When the (110) facet of NbZrCN in P4/mmm (6.7 Å film) is calculated with LDA, the DOS within ~0.2 eV of EF is 0.442 states/eV per atom.
We ran AM05 on a neutral In-on-Sc antisite (site 2 of 3) in In4GaSc3N8 in P3m1 (48-atom cell, from the pure elements) (remark: doubtful: it includes the strain energy of another functional's geometry) and found that its energy of formation is 3.58 eV.
We ran GGA-PBEsol on a neutral Ga vacancy in intermetallic ZrZn2Ga in P4/mmm (32-atom cell) and found that its average displacement of first-nearest-neighbor atoms away from the defect site is -0.025 angstrom and its max. displacement of host atoms is 0.034 angstrom.
We ran GGA-PBE on a sheet of MnPtSeS3 and found that its maximum atom-resolved spin moment is 2.984 Bohr magnetons and its mixing energy relative to isostructural MnPtS4 and MnPtSe4 sheets is 3.832 meV per atom.